First-principles data

reaction Co(iPr-amd)2* → Co(iPr-amd)* + iPr-amd* on Co(0001), iPr-amd: N,N'-diisopropylacetamidinate by optB88-vdW//rev-vdW-DF2 (remark: this method puts whole depositions too far uphill) => reaction energy at infinite separation of the adsorbed species -0.42 eV
4H-carborundum (P63mc, No. 186), boron–boron complex (B_C–B_C), 4H polytype, charge +1, spin 1/2, on the quasi-cubic site of C and the quasi-cubic site of C, about C1 symmetry, nucleus: B with 4 Si at 1.94 to 2.12 Å, part of the defect, 2.68 Å from the atom with the most spin by DD-PBE0 on HSE06 geometries (remark: probably depends on the cell's size) => a_iso(¹¹B) 6.66 MHz, ¹¹B anisotropic hyperfine constant b (A∥ = a + 2b) 7.14 MHz, nuclear quadrupole coupling constant of ¹¹B 2.78 MHz, integrated spin magnetization in the atom's Voronoi volume 0.084 electrons
adsorbed CH3Cl on hydroxylated alpha-Al2O3(0001), 15.3 bridging OH/nm², 0.73 intact molecules per nm² by ωB97M-V//r²SCAN+rVV10 (remark: not checked against measurements) => energy of adsorption, negative when adsorption is favorable -0.39 eV
monoclinic hafnium dioxide, nitrogen–nitrogen complex (N_i–N_i), most favourable atomic arrangement for each defect charge by DFT-HSE06 (remark: not checked against measurements) => shift of the defect formation energy on -1.5% hydrostatic volume change, q = +4, Fermi level pinned at the valence band maximum 223 meV, shift of the defect formation energy on +1.5% hydrostatic volume change, q = +4, Fermi level pinned at the valence band maximum -287 meV, E_form(ε_biax = -2%) − E_form(ε_biax = 0), (001) plane, q = +4, E_F = E_V 353 meV, E_form(ε_biax = +2%) − E_form(ε_biax = 0), (001) plane, q = +4, E_F = E_V -550 meV, ΔE_f (q = +4, E_F = E_VBM) at -1% strain under uniaxial stress along [100] 53 meV, ΔE_f (q = +4, E_F = E_VBM) at +1% strain under uniaxial stress along [100] -68 meV
dried a-SiO2 slab with a free OH coverage of 1.4 nm⁻² and strained Si exposed at the surface, Ta atom (in C8H24N4Ta; bonded to 4 N, and to O of the surface) of reacted Ta(NMe2)5 (split into C8H24N4Ta (on O) and C2H6N (on Si)), surface coverage 0.69 nm⁻² by PBEsol ΔSCF on r²SCAN+rVV10 geometries (remark: not checked against measurements; one small patch, and a learned potential made the glass; the surface is metastable, as it has a lower form; other products may be lower; less sure for a transition metal in a compound) => core-level Ta 4f7/2 binding-energy shift (relative to Ta bonded to 5 N in gaseous Ta(NMe2)5) 0.79 eV
clean (100) surface of TiN, reaction Hf(MeCp)2Me(OMe) → Hf(MeCp)2Me* + OMe* (Hf(MeCp)2Me(OMe) = methoxo(methyl)bis(methylcyclopentadienyl)hafnium), in-plane cell area 1.16 nm², pressure of the gas 10 Pa by transition-state theory on rev-vdW-DF2//r²SCAN+rVV10 (remark: this method missed its lab check on sticking probabilities; the product can fall back, so it assumes a further step that takes 1 s; with estimated vibrations) => log10 of the site-normalized net reaction rate in s⁻¹ at 150 °C, with competing channels neglected -6.8, log10 of the site-normalized net reaction rate in s⁻¹ at 250 °C, with competing channels neglected -8.8, log10 of the site-normalized net reaction rate in s⁻¹ at 350 °C, with competing channels neglected -10.1, log10 of the site-normalized net reaction rate in s⁻¹ at 450 °C, with competing channels neglected -11.0
melt-quenched amorphous InGaZnO4 (quench rate 3 K/ps), O atom (bonded to 1 Ga and 2 Zn; 3.63 Å from the defect) at an O vacancy holding two H (charge +2; as one H on metal and a hydroxyl; the missing O was bonded to 3 In and 1 Zn; nearest metals In at 2.1 Å, In at 2.1 Å, In at 2.6 Å, Zn at 2.7 Å and Ga at 3.2 Å) by DFT-r2SCAN (remark: such values missed their lab check; a learned potential made the glass) => ¹⁷O C_Q 5.02 MHz, asymmetry parameter of the nuclear quadrupole interaction 0.47
the reaction CNH* → NH* + C* on Ru(10-15) by harmonic transition-state theory on optB88-vdW//rev-vdW-DF2 (remark: the same calculation in rev-vdW-DF2 missed its lab check on barriers) => log10(k_f/s⁻¹) at 200 °C 1.9, log10(k_f/s⁻¹) at 300 °C 3.8, log10(k_f/s⁻¹) at 400 °C 5.2, log10 of the reverse reaction rate per site in s⁻¹ at unit coverages and 300 °C 4.1
unsupported 3-cation-layer (001) slab cleaved from ferroelectric o-Hf0.5Zr0.5O2 (Pca21), spontaneous polarization along c, Hf/Zr/Hf/Zr plane sequence, bare slab by one-shot HSE06 on r²SCAN+rVV10 orbitals and geometries (remark: not checked against measurements; it may have no barrier to the lower form; only metastable; the k-mesh can miss a band edge) => ionization potential (IP) on the positive-polarization side 5.61 eV, ionization potential of the negatively polarized surface 7.99 eV, electron affinity (EA) on the face with positive polarisation charge 2.05 eV, electron affinity (negative polarization face) 4.43 eV, calculated band-gap energy (counting any surface states) 3.56 eV
Ag lattice-matched in-plane to an Ti(0001) substrate by DFT-PBEsol (remark: the same calculation in r2SCAN+rVV10 missed its lab check on wetting; the slab's magnetism may be an artefact) => ΔE per atom for adding monolayer 1 from unstrained bulk metal (< 0 for wetting) -0.49 eV, ΔE per atom for adding monolayer 2 from unstrained bulk metal -0.03 eV, ΔE per atom for adding monolayer 3 from unstrained bulk metal 0.06 eV, first-monolayer wetting energy per unit area relative to the bulk metal (negative = wetting) -1.07 J m-2, first-layer binding energy per atom with respect to isolated gas-phase atoms (positive if bound) 3.57 eV, ΔE_bury per atom (first ML beneath one substrate layer) 0.84 eV
gaseous VCp, name: (cyclopentadienyl)vanadium by ωB97M-V//ωB97X-D3(BJ) => multiplicity of the electronic ground state 5
H-transfer step from adsorbed CH3CH2CH3 to the Mo(111) surface, CH3CH2CH3* → CH3CH2CH2* + H* by harmonic transition-state theory on optB88-vdW//rev-vdW-DF2 (remark: the same calculation in rev-vdW-DF2 missed its lab check on barriers) => log10(k_f/s⁻¹) at 200 °C 7.0, log10(k_f/s⁻¹) at 300 °C 8.0, log10(k_f/s⁻¹) at 400 °C 8.6, log10 of the reverse reaction rate per site in s⁻¹ at unit coverages and 300 °C 4.7, log₁₀ of the surface reaction probability per collision from the gas phase at 300 °C -3.8
non-crystalline In–Ga–Zn oxide with [In]:[Ga]:[Zn] = 2:3:1, O atom (of a hydroxyl; neighbours Ga at 1.86 Å (which has 4 O), Ga at 2.18 Å (5 O); H at 0.990 Å; 0.99 Å from the defect) at interstitial H (charge -1; as a hydroxyl; nearest metals Ga at 2.5 Å, Ga at 2.6 Å, Ga at 2.6 Å, In at 2.9 Å and In at 2.9 Å) by LAK ΔSCF on r²SCAN geometries (remark: a learned potential made the glass; it may ionize in a larger cell; metals trap two of the electrons, and in HSE06 such forms are almost never as stable as charge +1; without the cell's charged background, about 0.2 eV higher per unit of positive charge) => O 1s chemical shift in binding energy, referenced to the average of all O sites in the defect-free film 0.83 eV
IrAl (Pm-3m, No. 221), Ir_Al-V_Al pair by PBEsol + transition-state theory with r²SCAN vibrations (remark: the same calculation in r2SCAN missed its lab check on diffusion in compounds; an unusually small prefactor, for which the harmonic approximation is untested) => base-10 logarithm of the defect diffusivity in cm²/s at 300 °C -19.1
SiH3(NEt2) adsorbed on bare Cu(111), 1.14 intact molecules per nm² by r²SCAN+rVV10 => slab deformation energy 0.13 eV, adsorbate strain energy (distortion/interaction analysis) 1.40 eV, adsorbate-surface interaction energy relative to the deformed fragments -2.88 eV, dispersion component of the adsorption energy from the nonlocal correlation functional -0.65 eV
cyclo-CCHCHCHCHCH adsorbed on Rh(211) by rev-vdW-DF2 => net atoms-in-molecules (AIM) charge of the adsorbate -0.32 e, work function change upon adsorption at one adsorbate per 1.07 nm² -0.73 eV, upper end of the adsorbate's harmonic vibrational spectrum 3090 cm⁻¹